Computed values

With r2SCAN, we obtain for an interstitial H atom near the interface of Si3N4 with GaN(1-100) (3.4 Å from interface 2 in a-Si3N4, bonded to 1 N for q = +1 and to 1 Si for q = -1) (remark: one site in one model; one charge is only metastable; not converged with the cell's size; the same calculation in HSE06 missed its lab check) an ε(+1/-1) − E_VBM, GaN of 3.08 eV.